First-principles data

Formula; Space group; Case; Theory; Remark; Result
Ho4PdGa12; Im-3m, cubic; (111)-oriented surface; PET-MAD, on structures that it relaxed and DFT didn't; on (111), next to Ga, Ho and Pd; "dissociative adsorption barrier of gas-phase N2 (MLIP, on MLIP-relaxed structures) 1.38 eV; dissociation barrier of adsorbed N2 (MLIP, on MLIP-relaxed structures) 1.86 eV; transition-state energy ETS for dissociative adsorption of N2 (ML force field for both relaxation and energies) 1.384 eV"
PuNi2Ga; P63/mmc, hexagonal; (0001)-oriented surface; PET-MAD, on structures that it relaxed and DFT didn't; on the Pu side of (0001), with the saddle 1.44 eV below the gas; dissociative adsorption barrier of gas-phase N2 (MLIP, on MLIP-relaxed structures) 0.00 eV